DFT results

Within r2SCAN meta-GGA, Cd substituting for Zn (Cd_Zn) in chalcopyrite ZnSnAs2 (1 out of 8) is found to have a substitution energy of 0.35 eV. P substituting for C (P_C) (site 2 of 5) in ordered Sn0.2Si0.8C (Cm) (1 out of 15) was studied in SCAN (remark: doubtful: it includes the strain energy of another functional's geometry), where its substitution energy equals 1.77 eV. Within r2SCAN meta-GGA, Pt substituting for Ni (Pt_Ni) in NbIrNiZn (I-4m2) (1 out of 8) is found to have a substitution energy of -0.66 eV. Ge substituting for B (Ge_B) in RbBC4N4 (I4_1/a) (1 out of 4) was studied in GGA-PBEsol (remark: doubtful: the cell's symmetry or starting geometry may have kept it from a lower structure), where its substitution energy equals 4.42 eV. Se substituting for P (Se_P) in CaRuFeP2 (I-4m2) (1 out of 10) was studied in r2SCAN meta-GGA, where its substitution energy equals 1.19 eV. Li substituting for Zn (next to 1 Pd and 2 Zn) in Ba3Pd2Zn4 (C2/m) (1 in 12) was studied in GGA-PBEsol, where its substitution energy equals 0.31 eV. Within PBEsol+D3, P substituting for Te (P_Te) in CuInSTe (Cc) (1 out of 8) (remark: doubtful: it includes the strain energy of another functional's geometry) is found to have a substitution energy of 0.49 eV. Within r2SCAN+rVV10, S substituting for O (S_O) (2-fold site) in K2H6CoP2O8 (C2/m) (1 out of 16) is found to have a substitution energy of 2.78 eV. Zr substituting for Sr (Zr_Sr) in SrPdAgSi2 (I-4m2) (1 out of 5) was studied in HSE06 hybrid DFT, where its substitution energy equals 0.02 eV. As substituting for Te (As_Te) (4-fold site) in TaTe2Br2 (C2/m) (1 out of 16) was studied in r2SCAN+D3(BJ), where its substitution energy equals -0.04 eV. Re substituting for Mn in Ti2MnIr2CoAl2 (P-4m2) (1 in 4) was studied in r2SCAN meta-GGA (remark: doubtful), where its substitution energy equals 0.24 eV. Within MS-B86bl, Ga substituting for Ir (Ga_Ir) in CsCl-type IrAl (1 out of 16) (remark: doubtful: it includes the strain energy of another functional's geometry) is found to have a substitution energy of 2.58 eV. Within TM, F substituting for O (F_O) in BaAuO2 (P6_3/mmc) (1 out of 16) is found to have a substitution energy of -2.29 eV. Cd substituting for Sn in Ti3Sn (Pm-3m) (1 in 8) was studied in r2SCAN+D3(BJ)-ATM, where its substitution energy equals 1.34 eV. Within HSE06 hybrid DFT, Fe substituting for In (site 3 of 3) in In6NPAs4 (C2) (1 in 24) (remark: doubtful: it includes the strain energy of another functional's geometry) is found to have a substitution energy of 0.73 eV. Y substituting for Sc (Y_Sc) (site 2 of 2) in ScInGaN3 (P3m1) (1 out of 6) was studied in HSE06 hybrid DFT (remark: doubtful: it includes the strain energy of another functional's geometry), where its substitution energy equals 0.75 eV. Se substituting for N (Se_N) (site 4 of 6) in SrMoN3 (P1) (1 out of 18) was studied in PET-OMat-S (machine-learned potential), where its substitution energy equals 0.82 eV. Sn substituting for Ga (Sn_Ga) (site 3 of 7) in Ga7P5Sb2 (Cm) (1 out of 21) was studied in MACE-MPA-0 (machine-learned potential), where its substitution energy equals 0.82 eV. Within r2SCAN meta-GGA, Hf substituting for Ca (Hf_Ca) in fluorite CaF2 (1 out of 8) is found to have a substitution energy of 5.42 eV. Within WC, P substituting for Se (P_Se) in Cu2PdGeSe4 (I-42m) (1 out of 16) (remark: doubtful: it includes the strain energy of another functional's geometry) is found to have a substitution energy of 0.27 eV. Within mBEEF, Cl substituting for Se (Cl_Se) in ordered InTe0.5Se0.5 (R-3m) (1 out of 7) (remark: doubtful: it includes the strain energy of another functional's geometry) is found to have a substitution energy of -0.51 eV. P substituting for O in Cu6ZnO8 (I4/mmm) (1 in 16) was studied in r2SCAN meta-GGA, where its substitution energy equals 2.74 eV. Within BLYP, S substituting for Se (S_Se) in ordered Mg0.5Cd0.25Zn0.25Se (I-42m) (1 out of 16) (remark: doubtful: it includes the strain energy of another functional's geometry) is found to have a substitution energy of -0.20 eV. Fe substituting for Cr (Fe_Cr) in CrN (I4/m) (1 out of 12) was studied in r2SCAN meta-GGA, where its substitution energy equals 1.11 eV. Within GGA-PBEsol, Sb substituting for Ag (Sb_Ag) in 3R-AgGaO2 (1 out of 7) (remark: doubtful) is found to have a substitution energy of 0.15 eV. Within r2SCAN+D3(BJ)-ATM, V substituting for Te in Fr4TeO5 (I4) (1 in 4) (remark: doubtful: the cell's symmetry or starting geometry may have kept it from a lower structure) is found to have a substitution energy of -3.46 eV. Within HSE06 hybrid DFT, Ru substituting for Ir (Ru_Ir) in ZrIr2Zn (Fm-3m) (1 out of 16) is found to have a substitution energy of 0.29 eV. Cu substituting for Mg (Cu_Mg) in Mg3Pd2AuGa3 (P-62m) (1 out of 9) was studied in HSE06 hybrid DFT (remark: doubtful), where its substitution energy equals 0.95 eV. Within r2SCAN meta-GGA, Ni substituting for Cu (Ni_Cu) in L12 Cu3Zn (1 out of 24) is found to have a substitution energy of -0.13 eV. Within HSE06 hybrid DFT, Sc substituting for Hf in HfTiGa2 (P4/mmm) (1 in 8) is found to have a substitution energy of -0.15 eV. Mn substituting for Co in CoNi2Cu2 (P-3m1) (1 in 7) was studied in GGA-PBEsol, where its substitution energy equals 0.01 eV. Within vdW-DF-C09, Hg substituting for Zn (Hg_Zn) (next to 4 Ir and 6 Zn) in LaIr4Zn8 (C2/m) (1 out of 16) (remark: doubtful: it includes the strain energy of another functional's geometry) is found to have a substitution energy of 0.73 eV.